DFT results

melt-quenched amorphous Ge0.44Te0.56O2 was studied in r2SCAN with HSE06's shift (remark: a learned potential made the glass), where its theoretical Tauc bandgap E_g equals 3.919 eV and its optical constant n at 633 nm equals 1.997.
Within r2SCAN with HSE06's shift, amorphous Si66Ca34 oxynitride with 55% N (remark: a learned potential made the glass) is found to have a theoretical Tauc bandgap E_g of 4.904 eV and an optical constant n at 633 nm of 1.850.
Within r2SCAN with HSE06's shift, melt-quenched amorphous SiO2-Al2O3-TiO2 (19 mol% Al2O3 and 10.7 mol% TiO2, balance SiO2) (remark: a learned potential made the glass) is found to have a theoretical Tauc bandgap E_g of 4.717 eV and an optical constant n at 633 nm of 1.592.
amorphous Ge21Si19Te60 was studied in r2SCAN with HSE06's shift (remark: a learned potential made the glass; this method failed a lab check: Tauc gap, between like materials), where its theoretical Tauc bandgap E_g equals 0.775 eV.
Within r2SCAN with HSE06's shift, melt-quenched amorphous Si0.94B0.06OxNy (N/(N+O) = 0.82) (remark: a learned potential made the glass) is found to have a theoretical Tauc bandgap E_g of 4.695 eV and an optical constant n at 633 nm of 1.950.
amorphous Si56Al36Ba8 oxynitride with 7% N was studied in r2SCAN with HSE06's shift (remark: a learned potential made the glass), where its theoretical Tauc bandgap E_g equals 6.019 eV and its optical constant n at 633 nm equals 1.566.
amorphous Ta58Ge42 oxide was studied in r2SCAN with HSE06's shift (remark: a learned potential made the glass), where its theoretical Tauc bandgap E_g equals 5.001 eV and its optical constant n at 633 nm equals 1.924.
melt-quenched amorphous As10Si23Te67 was studied in r2SCAN with HSE06's shift (remark: a learned potential made the glass; this method failed a lab check: Tauc gap, between like materials), where its theoretical Tauc bandgap E_g equals 0.944 eV.
Within r2SCAN with HSE06's shift, melt-quenched amorphous Sb23Sn9Te68 (remark: a learned potential made the glass; this method failed a lab check: Tauc gap, between like materials) is found to have a theoretical Tauc bandgap E_g of 0.250 eV.
Within r2SCAN with HSE06's shift, amorphous Ti75La25 oxide (remark: a learned potential made the glass) is found to have a theoretical Tauc bandgap E_g of 4.210 eV and an optical constant n at 633 nm of 2.271.
amorphous Hf54La28Mg18 oxide was studied in r2SCAN with HSE06's shift (remark: a learned potential made the glass), where its theoretical Tauc bandgap E_g equals 5.463 eV and its optical constant n at 633 nm equals 2.024.
Within r2SCAN with HSE06's shift, melt-quenched amorphous Sb0.4Se0.6 (remark: a learned potential made the glass; this method failed a lab check: Tauc gap, between like materials) is found to have a theoretical Tauc bandgap E_g of 1.425 eV.
Within r2SCAN with HSE06's shift, melt-quenched amorphous Al2O3-ZnO-HfO2 (33.3 mol% HfO2 and 28.2 mol% Al2O3, balance ZnO) (remark: a learned potential made the glass) is found to have a theoretical Tauc bandgap E_g of 4.722 eV and an optical constant n at 633 nm of 1.886.
Within r2SCAN with HSE06's shift, melt-quenched amorphous La2O3-Nb2O5-Ta2O5 (25 mol% Nb2O5 and 25 mol% Ta2O5, balance La2O3) (remark: a learned potential made the glass) is found to have a theoretical Tauc bandgap E_g of 4.845 eV and an optical constant n at 633 nm of 2.080.
Within r2SCAN with HSE06's shift, melt-quenched amorphous Zr0.58Hf0.3La0.12OxNy (N/(N+O) = 0.27) (remark: a learned potential made the glass) is found to have a theoretical Tauc bandgap E_g of 3.455 eV and an optical constant n at 633 nm of 2.365.
amorphous Al63Ge20Si17 oxide was studied in r2SCAN with HSE06's shift (remark: a learned potential made the glass), where its theoretical Tauc bandgap E_g equals 5.052 eV and its optical constant n at 633 nm equals 1.671.
melt-quenched amorphous Nb2O5-Al2O3 (31 mol% Al2O3, balance Nb2O5) was studied in r2SCAN with HSE06's shift (remark: a learned potential made the glass), where its theoretical Tauc bandgap E_g equals 4.292 eV and its optical constant n at 633 nm equals 1.992.
melt-quenched amorphous Ge14Sb49Se20Te17 was studied in r2SCAN with HSE06's shift (remark: a learned potential made the glass; this method failed a lab check: Tauc gap, between like materials), where its theoretical Tauc bandgap E_g equals 0.260 eV.
Within r2SCAN with HSE06's shift, melt-quenched amorphous As22Si24Te54 (remark: a learned potential made the glass; this method failed a lab check: Tauc gap, between like materials) is found to have a theoretical Tauc bandgap E_g of 0.980 eV.
melt-quenched amorphous Ge44S32Te24 was studied in r2SCAN with HSE06's shift (remark: a learned potential made the glass; this method failed a lab check: Tauc gap, between like materials), where its theoretical Tauc bandgap E_g equals 0.842 eV.
melt-quenched amorphous SiO2-B2O3-Al2O3-ZnO (18.1 mol% B2O3, 16.1 mol% Al2O3 and 16.1 mol% ZnO, balance SiO2) was studied in r2SCAN with HSE06's shift (remark: a learned potential made the glass), where its theoretical Tauc bandgap E_g equals 5.656 eV and its optical constant n at 633 nm equals 1.545.
Within r2SCAN with HSE06's shift, melt-quenched amorphous Si0.51Al0.37B0.12OxNy (N/(N+O) = 0.2) (remark: a learned potential made the glass) is found to have a theoretical Tauc bandgap E_g of 5.861 eV and an optical constant n at 633 nm of 1.652.
Within r2SCAN with HSE06's shift, melt-quenched amorphous HfO2-TiO2-La2O3-BaO (30.2 mol% TiO2, 20.1 mol% BaO and 11.7 mol% La2O3, balance HfO2) (remark: a learned potential made the glass) is found to have a theoretical Tauc bandgap E_g of 4.594 eV and an optical constant n at 633 nm of 2.052.
Within r2SCAN with HSE06's shift, melt-quenched amorphous HfO2-Al2O3-ZrO2 (27.3 mol% ZrO2 and 13.6 mol% Al2O3, balance HfO2) (remark: a learned potential made the glass) is found to have a theoretical Tauc bandgap E_g of 5.327 eV and an optical constant n at 633 nm of 2.045.